{"formula": "CuGaTeS", "sg": "I212121", "xc": "r2SCAN+rVV10", "ρ [g/cm^3]": 5.42, "formation energy with respect to competing phases [meV atom⁻¹]": 64, "atomisation energy per atom [eV/atom]": 3.64}
{"formula": "CuV(PO4)2", "sg": "P21/m, No. 11", "xc": "r2SCAN+U", "ρ [g/cm^3]": 3.75, "formation energy with respect to competing phases [meV atom⁻¹]": 33}
{"formula": "LiGe3SbTe5", "sg": "R3m, No. 160", "xc": "r²SCAN", "ρ [g/cm^3]": 5.82, "atomisation energy per atom [eV/atom]": 2.92}
{"formula": "Sc6Ir7Ga16", "sg": "Fm-3m, No. 225", "xc": "r²SCAN", "ρ [g/cm^3]": 9.63, "formation energy with respect to competing phases [meV atom⁻¹]": 58, "atomisation energy per atom [eV/atom]": 4.82, "density of states at the Fermi energy [per eV per atom]": 0.52}
{"formula": "LaHg3", "sg": "P63/mmc, No. 194", "xc": "r²SCAN", "ρ [g/cm^3]": 11.86, "formation energy with respect to competing phases [meV atom⁻¹]": -23, "atomisation energy per atom [eV/atom]": 1.83, "density of states at the Fermi energy [per eV per atom]": 0.65, "experiment": "density 12.3 g/cm³ (Ni3Sn type, hexagonal, X-ray density, calculated from measured cell)"}
{"formula": "GaVO4", "sg": "Cmcm, No. 63", "xc": "r2SCAN+U", "ρ [g/cm^3]": 4.46, "formation energy with respect to competing phases [meV atom⁻¹]": -14}
{"formula": "TiNbAl2Ge2", "sg": "Amm2, No. 38", "xc": "r²SCAN", "ρ [g/cm^3]": 5.85, "formation energy with respect to competing phases [meV atom⁻¹]": 91, "atomisation energy per atom [eV/atom]": 4.75, "density of states at the Fermi energy [per eV per atom]": 0.37}
{"formula": "ZnTi2VN2", "sg": "P63/mmc, No. 194", "xc": "r²SCAN", "ρ [g/cm^3]": 5.67, "formation energy with respect to competing phases [meV atom⁻¹]": 178, "atomisation energy per atom [eV/atom]": 5.35, "density of states at the Fermi energy [per eV per atom]": 0.40}
{"formula": "BaSrCuSi", "sg": "R3m, No. 160", "xc": "r2SCAN+rVV10", "ρ [g/cm^3]": 3.95, "formation energy with respect to competing phases [meV atom⁻¹]": 45, "atomisation energy per atom [eV/atom]": 3.61, "density of states at the Fermi energy [per eV per atom]": 0.68}
{"formula": "AgZn2InSe4", "sg": "I-42m, No. 121", "xc": "r²SCAN", "ρ [g/cm^3]": 5.50, "formation energy with respect to competing phases [meV atom⁻¹]": 16, "atomisation energy per atom [eV/atom]": 2.97}
{"formula": "NiRu3Al4", "sg": "Pmmm, No. 47", "xc": "r²SCAN", "ρ [g/cm^3]": 7.55, "formation energy with respect to competing phases [meV atom⁻¹]": 6, "atomisation energy per atom [eV/atom]": 5.50, "density of states at the Fermi energy [per eV per atom]": 0.49}
{"formula": "CoPdP", "sg": "P4/nmm", "xc": "r²SCAN", "ρ [g/cm^3]": 8.69, "formation energy with respect to competing phases [meV atom⁻¹]": -60, "density of states at the Fermi energy [per eV per atom]": 0.23}